Task: estimate the HSE06 result for H interstitial in the interfacial region of HfO2 on Ga-terminated (001) GaAs (5.4 Å into the GaAs from interface 2, the lower cation-terminated (001) face of GaAs against HfO2, bonded to 1 As + 1 Ga at charge +1, bonded to 1 Ga at charge -1) (remark: one site in one model; a metastable level; its depth differs with its charge; this method missed its lab check; includes rebonding).
Answer: optical (vertical) defect level for charge 0 → -1, referenced to the valence band edge of GaAs 1.88 eV, reorganization energy in the final charge state, q = 0 → -1 1.42 eV and ΔQ (0/-1) 9.8 amu^½ Å